Compound	Symmetry	System	Method	Remark	Result
Ru3GaAl2	Cmmm	-	r²SCAN	-	E_form -0.6 eV atom⁻¹
intermetallic IrCo5Al6	Cmmm	(010) surface, 12.1 Å film	vdW-DF-cx	-	work function Φ 4.8 eV
intermetallic BaPt2Al2	I4/mmm	-	PBEsol	-	density of states within about 0.2 eV of the Fermi energy 0.483 states/eV per atom
Zn8SSe7	R3m	neutral Zn vacancy (site 8 of 8), 48-atom cell	HSE06	doubtful: the moment doesn't fit the electron count, so bands are partly filled on this k-mesh	theoretical max. energy gap near EF 1.923 eV; theoretical occupied-unoccupied gap 0.000 eV; net spin magnetic moment per cell 1 μB; largest local magnetic moment (spin contribution) 0.270 μB
Cr3W3B8	P-1	-	MACE-MPA-0 (machine-learned potential)	-	E_form -0.4 eV atom⁻¹
intermetallic Ru5Ir	P-62m	Ru_Ir (q = 0) center, 36-atom cell, Ir-rich	PBEsol	-	E_form 0.2 eV
ordered Ga6Te1.5Se1.5S2	P2/m	-	PBEsol	-	E_form -0.3 eV atom⁻¹
Ta3Fe	Pm-3n	neutral Fe vacancy, 32-atom cell	r²SCAN	-	density of states within about 0.4 eV of the Fermi energy 0.713 states/eV per atom
Ti3Rh2Pd	P4/mmm	-	r2SCAN+rVV10	-	atomic volume 15 Å^3/atom
intermetallic YAg8Al4	C2/m	Cu_Ag center (12-fold site), 1 in 16	SevenNet-0 (machine-learned potential)	-	substitution energy -0.1 eV
intermetallic SrAgZn2In	C2	Li_Ag center, 1 in 5	vdW-DF3-opt2	-	substitution energy 0.2 eV
Cu2HfSSe2	C2/m	(001) surface, 19.9 Å film	BEEF-vdW	doubtful: it includes the strain energy of another functional's geometry	surface energy per unit area 0.4 J/m^2
Tl2Fe3S4	C2/m	neutral Fe vacancy (site 1 of 2), 36-atom cell	PBEsol+DMFT	-	largest persistent d-electron local moment in the paramagnet 2.682 μB; maximum equal-time d-shell moment 2.899 μB
NiAsO4	I41md	-	SCAN0	-	largest local magnetic moment (spin contribution) 1.268 μB
zirconium telluride Zr3Te	P4/mmm	(110) surface, 10.5 Å film	PBEsol	-	density of states within about 0.2 eV of the Fermi energy 1.130 states/eV per atom
PuOCl	P4/nmm	(100) surface, 7.9 Å film	HSE06	-	net spin moment 1.7 Bohr magnetons per atom